Compound & Symmetry & Theory & Bulk modulus [GPa] \\
\hline
Ca$_3$Pm$_3$Tl$_2$ON & P4mm & r2SCAN+rVV10 & 71 \\